We ran DD-PBE0 on HSE06 geometries on a copper-on-germanium substitution in rutile germanium dioxide (charge +1, spin 2, about C2v symmetry, nucleus: Ge with 6 O at 1.82 to 1.98 Å, 2.94 Å from the atom with the most spin, mean of 2 alike) and found that its C<sub>Q</sub>(⁷³Ge) is 22.8 MHz and its N↑ − N↓ in the atom's Voronoi cell is -0.009 electrons.